formula  symmetry  method  work function Φ [eV]
(10-12) YRh3 surface  P6_3/mmc  DFT-r2SCAN  3.8